First-principles data

According to GGA-PBE, the Al3NiRu (1 1 0) surface in I4mm (8.7 Å slab) has an avg. NN distance rNN of 2.488 Å, a geometric slab thickness excluding atomic radii of 6.802 Å and a minimum interatomic distance of 2.382 Å.

At the PBE+D3(BJ) level, a 2D slab of Sn2GeSe6 in P-31m (3 layers thick) shows an avg. NN distance rNN of 2.622 Å, a thickness d from the bottommost to the topmost atom of 15.19 Å and a mean interlayer distance of 6.028 Å.

According to GGA-PBEsol, the ZnCdS2 (11-20) surface in P3m1 (3.9 Å slab) has an avg. NN distance rNN of 2.294 Å, a geometric slab thickness excluding atomic radii of 2.532 Å and a minimum interatomic distance of 2.243 Å.

At the GGA-PBEsol level, the AlBN2 (11-20) surface in R3m (5.7 Å slab) shows an avg. NN distance rNN of 1.549 Å, a geometric slab thickness excluding atomic radii of 4.719 Å and a minimum interatomic distance of 1.448 Å.

At the GGA-PBEsol level, the (0 0 1) face of cesium strontium bromide (CsSrBr3) in Pnma (8.1 Å slab) shows an avg. NN distance rNN of 3.056 Å, a geometric slab thickness excluding atomic radii of 6.905 Å and a minimum interatomic distance of 2.890 Å.

According to LDA, the face-centered cubic platinum (0 0 1) surface (11.7 Å slab) has an avg. NN distance rNN of 2.723 Å, a geometric slab thickness excluding atomic radii of 9.606 Å and a minimum interatomic distance of 2.710 Å.

At the rev-vdW-DF2 level, a 2D slab of MoSeTe in P3m1 (2 layers thick) shows an avg. NN distance rNN of 2.610 Å, a thickness d from the bottommost to the topmost atom of 10.26 Å and a mean interlayer distance of 6.771 Å.

According to r²SCAN, the (110) surface of Al2PAs in Pmn21 (13.6 Å film) has an avg. NN distance rNN of 2.359 Å, a geometric slab thickness excluding atomic radii of 11.94 Å and a minimum interatomic distance of 2.245 Å.

At the GGA-PBE level, the D019 Co3Nb (0001) surface (6.2 Å slab) shows an avg. NN distance rNN of 2.491 Å, a geometric slab thickness excluding atomic radii of 4.064 Å and a minimum interatomic distance of 2.443 Å.

At the GGA-PBE level, a (111) film of YIn3 (about 11 Å thick, with Tl for the outermost In) shows an avg. NN distance rNN of 3.228 Å, a thickness d from the bottommost to the topmost atom of 8.620 Å and a substituent–host NN distance in the slab of 3.311 Å.

At the PBE+D3(BJ) level, a 2D slab of Sn3ZrS8 in P2/m (1-layer-thick film) shows an avg. NN distance rNN of 2.569 Å, a thickness d from the bottommost to the topmost atom of 3.030 Å, a lattice parameter a of 3.652 Å and a lattice parameter b of 12.71 Å.

According to GGA-PBE, the AuPt (1 1 0) surface in P4/mmm (8.0 Å slab) has an avg. NN distance rNN of 2.808 Å, a geometric slab thickness excluding atomic radii of 6.211 Å and a minimum interatomic distance of 2.767 Å.

At the GGA-PBE level, the Zn2MgO3 (0 1 0) surface in Imm2 (4.9 Å slab) shows an avg. NN distance rNN of 1.901 Å, a geometric slab thickness excluding atomic radii of 3.194 Å and a minimum interatomic distance of 1.872 Å.

At the r²SCAN level, the Hf3CN2 (0 0 1) surface in Immm (19.3 Å slab) shows an avg. NN distance rNN of 2.236 Å, a geometric slab thickness excluding atomic radii of 17.57 Å and a minimum interatomic distance of 2.141 Å.

According to rVV10, a 2D slab of CuSnO2 in P4mm (2 layers thick) has an avg. NN distance rNN of 2.040 Å, a thickness d from the bottommost to the topmost atom of 6.000 Å and a mean interlayer distance of 4.419 Å.

According to GGA-PBEsol, the Al2CuAg (1 1 0) surface in P4mm (4.0 Å slab) has an avg. NN distance rNN of 2.596 Å, a geometric slab thickness excluding atomic radii of 2.142 Å and a minimum interatomic distance of 2.477 Å.